Simulation summary

Formula  System  Method  Remark  Result
the reaction Al(C2H5)* + H* → Al* + C2H6* on Al-terminated Ni2Al3(10-11)  -  harmonic transition-state theory on optB88-vdW//rev-vdW-DF2  the same calculation in rev-vdW-DF2 missed its lab check on barriers  log10(k$_{f}$/s⁻¹) at 200 °C, per site at unit coverages -5.8; log10(k$_{f}$/s⁻¹) at 300 °C, per site at unit coverages -2.5; log10(k$_{f}$/s⁻¹) at 400 °C, per site at unit coverages -0.2; log₁₀(k_−1/s⁻¹), reverse step, per site with θ = 1 for each reacting adsorbate, T = 300 °C -1.2
*CCF$_{3}$ → *CCF$_{2}$ + *F over Rh(100)  -  harmonic transition-state theory on optB88-vdW//rev-vdW-DF2  the same calculation in rev-vdW-DF2 missed its lab check on barriers  decadic logarithm of the forward rate coefficient in s⁻¹ at 200 °C 3.5; decadic logarithm of the forward rate coefficient in s⁻¹ at 300 °C 5.2; decadic logarithm of the forward rate coefficient in s⁻¹ at 400 °C 6.4; log₁₀(k_−1/s⁻¹), reverse step, per site with θ = 1 for each reacting adsorbate, T = 300 °C 5.2
elementary step RhCl$_{2}$* → RhCl* + Cl* on RhAl(110) (Al/Rh termination, CH precoverage 7.9 nm⁻²)  surface cell area 1.01 nm²  harmonic transition-state theory on RPBE//rev-vdW-DF2  the surface itself rearranges; the barrier may be too high, as the path starts above the reactants' lowest state; the saddle has no imaginary mode on a rigid slab; the layer rearranges into a higher form than its reference, and a lower one may exist; the search may have missed a lower arrangement of the layer; the barrier may be too low, as DFT didn't follow the whole path  decadic logarithm of the forward rate coefficient in s⁻¹ at 200 °C -1.8; decadic logarithm of the forward rate coefficient in s⁻¹ at 300 °C 0.7; decadic logarithm of the forward rate coefficient in s⁻¹ at 400 °C 2.5; log₁₀(k_−1/s⁻¹), reverse step, per site with θ = 1 for each reacting adsorbate, T = 300 °C 1.5
the reaction Al(CH3)3Cl* → Al(CH3)2Cl* + CH3* on Al-terminated NiAl(100)  -  harmonic transition-state theory on RPBE//rev-vdW-DF2  a bond is so stretched that an adsorbate may be little more than its pieces  decadic logarithm of the forward rate coefficient in s⁻¹ at 200 °C 10.6; decadic logarithm of the forward rate coefficient in s⁻¹ at 300 °C 10.9; decadic logarithm of the forward rate coefficient in s⁻¹ at 400 °C 11.0
the reaction Ni(EtCp)2* → Ni(cyclo[C(CHCH3)CHCHCHCH])(EtCp)* + H* on Ni/Si-terminated NiSi(111) precovered with 2.6 N(CH3)2 per nm²  1.54 nm² cell  harmonic transition-state theory on RPBE//rev-vdW-DF2  may be too fast, as any rise to the separated fragments isn't counted; the reactant is unbound in this method, so this means little  decadic logarithm of the forward rate coefficient in s⁻¹ at 200 °C 4.0; decadic logarithm of the forward rate coefficient in s⁻¹ at 300 °C 5.7; decadic logarithm of the forward rate coefficient in s⁻¹ at 400 °C 6.9
the reaction SiH3I* → SiH2I* + H* on Sc/Si-terminated ScSi(010) (axes c < a < b)  -  harmonic transition-state theory on RPBE//rev-vdW-DF2  a pose with a barely broken bond is lower; the path may rise further; the barrier may be far too high, as the path may not begin at the reactant's lowest pose; it probably has a faster way to split; only an estimate, as no saddle converged  decadic logarithm of the forward rate coefficient in s⁻¹ at 200 °C 2.9; decadic logarithm of the forward rate coefficient in s⁻¹ at 300 °C 4.7; decadic logarithm of the forward rate coefficient in s⁻¹ at 400 °C 6.0
reaction Cu(hfac)(vtms)* + H* → Cu(vtms)* + Hhfac* on Al/Cu-terminated η2-CuAl(001) (axes b < c < a)  Hhfac: hexafluoroacetylacetone (enol), hfac: hexafluoroacetylacetonate, vtms: vinyltrimethylsilane, SiC5H12  harmonic transition-state theory on RPBE//rev-vdW-DF2  the saddle is only one stage's, and another may be higher; DFT didn't follow the whole path  log10(k$_{f}$/s⁻¹) at 200 °C, per site at unit coverages -2.5; log10(k$_{f}$/s⁻¹) at 300 °C, per site at unit coverages 0.2; log10(k$_{f}$/s⁻¹) at 400 °C, per site at unit coverages 2.0; log₁₀(k_−1/s⁻¹), reverse step, per site with θ = 1 for each reacting adsorbate, T = 300 °C -1.0
the reaction chd* → cyclo[CH2CHCHCHCHCH]* + H* on Pt(111)  chd: 1,3-cyclohexadiene  harmonic transition-state theory on r²SCAN+rVV10//rev-vdW-DF2  the same calculation in rev-vdW-DF2 missed its lab check on barriers  decadic logarithm of the forward rate coefficient in s⁻¹ at 200 °C 7.7; decadic logarithm of the forward rate coefficient in s⁻¹ at 300 °C 8.7; decadic logarithm of the forward rate coefficient in s⁻¹ at 400 °C 9.3; log₁₀(k_−1/s⁻¹), reverse step, per site with θ = 1 for each reacting adsorbate, T = 300 °C 3.5; log10 of the reactive sticking coefficient at 300 °C 0.0
reaction Ir(EtCp)(chd)* + O* → Ir(cyclo[C(CHCH3)CHCHCHCH])(chd)* + OH* on Ir(211) precovered with 7.7 O per nm²  1.82 nm² cell, chd: 1,3-cyclohexadiene  harmonic transition-state theory on RPBE//rev-vdW-DF2  an adsorbate's ring lies on the surface, and has nearly left its metal; may be too fast, as any rise to the separated fragments isn't counted  log10(k$_{f}$/s⁻¹) at 200 °C, per site at unit coverages 1.0; log10(k$_{f}$/s⁻¹) at 300 °C, per site at unit coverages 3.1; log10(k$_{f}$/s⁻¹) at 400 °C, per site at unit coverages 4.6
reaction H$_{2}$O* + I* → HI* + OH* on Si-terminated Mo$_{5}$Si$_{3}$(110)  -  harmonic transition-state theory on r²SCAN+rVV10//rev-vdW-DF2  the same calculation in rev-vdW-DF2 missed its lab check on barriers  log10(k$_{f}$/s⁻¹) at 200 °C, per site at unit coverages 1.6; log10(k$_{f}$/s⁻¹) at 300 °C, per site at unit coverages 3.5; log10(k$_{f}$/s⁻¹) at 400 °C, per site at unit coverages 4.8; log₁₀(k_−1/s⁻¹), reverse step, per site with θ = 1 for each reacting adsorbate, T = 300 °C 11.6
F loss from MoF$_{5}$* to give MoF$_{4}$* and F* on the Si-terminated (112) facet of tetragonal-phase MoSi$_{2}$ already covered by 14.5 F adatoms per nm²  surface cell area 1.24 nm²  harmonic transition-state theory on optB88-vdW//rev-vdW-DF2  the same calculation in rev-vdW-DF2 missed its lab check on clean surfaces' barriers; the surface itself rearranges; the layer rearranges into a lower form than its reference; an adsorbed state may be short-lived; it may split as it lands; the layer has a lower arrangement that the search missed; counts from the reactant's rearranged layer; the top may be too high, as its layer is in a higher form than the reactant's; may include a further rebuilding of the surface; may be too fast, as any rise to the separated fragments isn't counted  decadic logarithm of the forward rate coefficient in s⁻¹ at 200 °C -6.4; decadic logarithm of the forward rate coefficient in s⁻¹ at 300 °C -3.5; decadic logarithm of the forward rate coefficient in s⁻¹ at 400 °C -1.5
reaction Hf(cyclo[CCHCHCHCH])(NH)Cl* → Hf(cyclo[CCHCHCHCH])Cl* + NH* on Hf/N-terminated HfN(100)  -  harmonic transition-state theory on optB88-vdW//rev-vdW-DF2  the same calculation in rev-vdW-DF2 missed its lab check on barriers  decadic logarithm of the forward rate coefficient in s⁻¹ at 200 °C -9.2; decadic logarithm of the forward rate coefficient in s⁻¹ at 300 °C -5.3; decadic logarithm of the forward rate coefficient in s⁻¹ at 400 °C -2.6; log₁₀(k_−1/s⁻¹), reverse step, per site with θ = 1 for each reacting adsorbate, T = 300 °C 8.1
Hacac(ads) → acac(ads) + H(ads) on RuAl(110) with mixed Al/Ru termination  Hacac: acetylacetone (enol), acac: acetylacetonate  harmonic transition-state theory on rev-vdW-DF2  this method missed its lab check on barriers  decadic logarithm of the forward rate coefficient in s⁻¹ at 200 °C 10.8; decadic logarithm of the forward rate coefficient in s⁻¹ at 300 °C 11.2; decadic logarithm of the forward rate coefficient in s⁻¹ at 400 °C 11.5; log₁₀(k_−1/s⁻¹), reverse step, per site with θ = 1 for each reacting adsorbate, T = 300 °C 3.2; log10 of the reactive sticking coefficient at 300 °C 0.0
the reaction Ti(CH3)Cl3* → Ti(CH3)Cl2* + Cl* on Si-terminated C54-TiSi2(111) precovered with 8.8 Si per nm²  1.36 nm² cell  harmonic transition-state theory on rev-vdW-DF2  this method missed its lab check on clean surfaces' barriers; may be too fast, as any rise to the separated fragments isn't counted  decadic logarithm of the forward rate coefficient in s⁻¹ at 200 °C 8.3; decadic logarithm of the forward rate coefficient in s⁻¹ at 300 °C 9.1; decadic logarithm of the forward rate coefficient in s⁻¹ at 400 °C 9.6; log10 of the reactive sticking coefficient at 300 °C -3.8
reaction NiCp(NO)* → Ni(cyclo[CCHCHCHCH])(NO)* + H* on Si-terminated NiSi2(111) precovered with 5.2 CH3 per nm²  surface cell area 1.15 nm²  harmonic transition-state theory on r²SCAN+rVV10//rev-vdW-DF2  the same calculation in rev-vdW-DF2 missed its lab check on clean surfaces' barriers; may be too fast, as any rise to the separated fragments isn't counted  decadic logarithm of the forward rate coefficient in s⁻¹ at 200 °C -1.3; decadic logarithm of the forward rate coefficient in s⁻¹ at 300 °C 1.5; decadic logarithm of the forward rate coefficient in s⁻¹ at 400 °C 3.5; log10 of the reactive sticking probability at 300 °C, assuming no blocking by the layer -4.9
decomposition of WOCl$_{4}$* to WCl$_{4}$* + O* over silicon-terminated tetragonal WSi$_{2}$(112) with preadsorbed iodine (5.6 atoms/nm²)  surface cell area 1.24 nm²  harmonic transition-state theory on r²SCAN+rVV10//rev-vdW-DF2  the same calculation in rev-vdW-DF2 missed its lab check on clean surfaces' barriers; the surface itself rearranges; the layer rearranges into a higher form than its reference, and a lower one may exist; the layer has a lower arrangement that the search missed; the barrier may be too high, as the path starts above the reactants' lowest state; may include a further rebuilding of the surface; may be too fast, as any rise to the separated fragments isn't counted  decadic logarithm of the forward rate coefficient in s⁻¹ at 200 °C -2.5; decadic logarithm of the forward rate coefficient in s⁻¹ at 300 °C 0.1; decadic logarithm of the forward rate coefficient in s⁻¹ at 400 °C 2.0